Calculations on TaGe (P6_3/mmc) with PBEsol yield an enthalpy of formation of -0.21 eV per atom. Calculations on MnNiInSn (F-43m) with MS2 (remark: doubtful: it includes the strain energy of another functional's geometry) yield an enthalpy of formation of 0.26 eV per atom. Experiment gives KBr (B1, Fm-3m) a formation enthalpy of -393.8 kJ/mol (298.15 K). With PBE, we obtain for B2 potassium bromide an enthalpy of formation of -1.77 eV per atom. With PBEsol, we obtain for Tl2Ga2SeTe3 (Cmmm) an enthalpy of formation of -0.37 eV per atom. With PBEsol+D3(BJ), we obtain for ordered Sn0.2Si0.8C (Cm) (remark: doubtful: it includes the strain energy of another functional's geometry) an enthalpy of formation of -0.06 eV per atom. With PBEsol, we obtain for CoAu (R-3m) an enthalpy of formation of 0.33 eV per atom. With LDA, we obtain for CdSiBi2 (P-4m2) an enthalpy of formation of 0.28 eV per atom. With SCAN, we obtain for NaInF4 (R-3m) an enthalpy of formation of -2.87 eV per atom. With LDA, we obtain for ordered CoGe0.5Si0.5 (P4/mmm) an enthalpy of formation of -0.36 eV per atom. Calculations on SrLa2SnO6 (P2_1/c) with SevenNet-0 (machine-learned potential) yield an enthalpy of formation of -2.74 eV per atom. Calculations on InBGe (P6_3/mmc) with r2SCAN yield an enthalpy of formation of 0.44 eV per atom. Calculations on Ga3AlN4 (Pm) (Pm order with 38% unlike pairs) with SevenNet-0 (machine-learned potential) yield an enthalpy of formation of -0.75 eV per atom. With r2SCAN, we obtain for Sc2TiAlO6 (P4/mmm) (remark: doubtful: it includes the strain energy of another functional's geometry) an enthalpy of formation of -3.05 eV per atom. Calculations on MgZnV2F10 (C2) with PBEsol yield an enthalpy of formation of -2.83 eV per atom. With PBEsol, we obtain for RuFe2Pd (P4/mmm) (remark: not the ground state) an enthalpy of formation of 0.19 eV per atom. With PET-OMat-S (machine-learned potential), we obtain for Mg4SnSe4Te (R3m) an enthalpy of formation of -0.98 eV per atom. Calculations on Mg2SnSiN4 (Pc) with MACE-MPA-0 (machine-learned potential) yield an enthalpy of formation of -0.78 eV per atom. Calculations on Fe7W (Im-3m) with MACE-MPA-0 (machine-learned potential) yield an enthalpy of formation of 0.05 eV per atom. Calculations on Ag3Pd3Sn2 (Pm) with PBEsol yield an enthalpy of formation of -0.29 eV per atom. Calculations on HfNbCN (P3m1) with r2SCAN yield an enthalpy of formation of -0.85 eV per atom. Calculations on Au2AlGaSSe3 (P3m1) with LDA (remark: doubtful: it includes the strain energy of another functional's geometry) yield an enthalpy of formation of -0.18 eV per atom. Calculations on Sr2SnTiO6 (Pmm2) with LAK yield an enthalpy of formation of -3.02 eV per atom. Calculations on V2CO (P-6m2) with PBE (remark: doubtful) yield an enthalpy of formation of -1.20 eV per atom. Calculations on Zn5S2Se2Te (R3m) with RPBE yield an enthalpy of formation of -0.59 eV per atom.